DFT results

Compound	Symmetry	Method	Shear modulus [GPa]	Young's modulus [GPa]
AgNiSc2	P4/mmm	r2SCAN meta-GGA	35	94
Ga5O12Sc3	Cm	r2SCAN meta-GGA	70	184
defect chalcopyrite Al2HgTe4	-	r2SCAN+rVV10	18	47
Cu3In3O8	C2/m	r2SCAN meta-GGA	42	116
AgAlCd2Se4	I-42m	r2SCAN+rVV10	16	43
AuTa5	Cmmm	GGA-PBEsol	66	180
Au5Mg	P-62m	r2SCAN meta-GGA	27	76
RbBa7Ru16O48	P-31m	r2SCAN meta-GGA	36	96